| crystal | symmetry | method | result |
|---|---|---|---|
| La2Au3Zn | Pmm2 | MACE-MPA-0 (machine-learned potential) | bulk modulus K 69 GPa |
| BaSrPtZn | R3m | HSE12+SOC | mean density of states in a window of roughly ±0.2 eV centred on E_F 0.477 states/eV per atom |